{"formula": "diamond-cubic Ge", "sg": "Fd-3m, No. 227", "case": "interstitial Fe, at the measured lattice, charge +1, spin 3/2, about C3v symmetry, nucleus: Ge with 4 Ge at 2.43 to 2.49 Å and 1 Fe at 2.57 Å, 2.57 Å from the atom with the most spin", "xc": "DD-PBE0 on HSE06 geometries", "remark": "the isotropic part lacks core polarization", "isotropic ⁷³Ge hyperfine coupling a [MHz]": 0.68, "axial ⁷³Ge hyperfine coupling b (A∥ = a + 2b) [MHz]": 0.45}
{"formula": "monoclinic ZrO2", "case": "substitutional Ge on the Zr site next to substitutional Al on the Zr site, charge 0, spin 1/2, about C1 symmetry, nucleus: Ge with 4 O at 1.80 to 1.83 Å, part of the defect, 2.7 Å from the atom with the most spin", "xc": "HSE06", "remark": "a lower, rearranged state exists; the isotropic part lacks core polarization", "isotropic ⁷³Ge hyperfine coupling a [MHz]": 3.58, "axial ⁷³Ge hyperfine coupling b (A∥ = a + 2b) [MHz]": 0.16}
{"formula": "rutile GeO2", "sg": "P42/mnm, No. 136", "case": "substitutional Al on the Ge site next to substitutional Al on the Ge site, charge 0, spin 1, about Cs symmetry, nucleus: Ge with 6 O at 1.83 to 1.97 Å, 1.97 Å from the atom with the most spin", "xc": "r2SCAN on HSE06 geometries", "remark": "the isotropic part lacks core polarization", "isotropic ⁷³Ge hyperfine coupling a [MHz]": 4.59, "axial ⁷³Ge hyperfine coupling b (A∥ = a + 2b) [MHz]": 0.16}
{"formula": "2H-AlN", "case": "substitutional Ge on the Al site next to substitutional Ge on the Al site, charge +1, spin 1/2, about Cs symmetry, nucleus: Ge with 4 N at 1.82 to 1.89 Å, part of the defect, 3.22 Å from the atom with the most spin", "xc": "PBEsol on HSE06 geometries", "remark": "this charge is never the stable one; rough, as it's sensitive to the k-mesh; the isotropic part lacks core polarization", "isotropic ⁷³Ge hyperfine coupling a [MHz]": -8.39, "axial ⁷³Ge hyperfine coupling b (A∥ = a + 2b) [MHz]": -1.18}